Calculated properties

## N on O's site near the interface of monoclinic HfO2(001) on amorphous SiO2, 0.5 Å into the monoclinic HfO2 from interface 2, at a site bonded to 2 Hf + 1 Si
HISS results
remark: one site in one model; a metastable level in HSE06; involves a charge at which the stack's own anions bond to each other; the same calculation in HSE06 missed its lab check
transition level above valence band of monoclinic HfO2 (+2/0): 1.46 eV